Q: What does r2SCAN give for MgMnFe2C (P4/mmm)?
A: The electronic density of states at the Fermi level N(EF) is 0.46 per eV per atom.

Task: estimate the r²SCAN+rVV10 result for CsK2OsBr8 (P2/m).
Answer: electronic density of states at the Fermi level N(EF) 0.13 per eV per atom

Q: What does r2SCAN give for TiPt12Sn3 (P4/mmm)?
A: The electronic density of states at the Fermi level N(EF) is 0.30 per eV per atom.

Task: estimate the r2SCAN result for La12Co6Cu (Im-3).
Answer: electronic density of states at the Fermi level N(EF) 0.90 per eV per atom

Q: What does r2SCAN give for BaN2 (I4/mmm)?
A: The electronic density of states at the Fermi level N(EF) is 0.086 per eV per atom.

Q: What does r²SCAN+rVV10 give for RuRhSb6 (C2/m)?
A: The electronic density of states at the Fermi level N(EF) is 0.43 per eV per atom.

Q: What does r²SCAN+rVV10 give for PbCe4S8 (C2/m)?
A: The electronic density of states at the Fermi level N(EF) is 1.59 per eV per atom.

Q: What does r2SCAN give for Y3Ru2Pd (P4/mmm)?
A: The electronic density of states at the Fermi level N(EF) is 0.38 per eV per atom.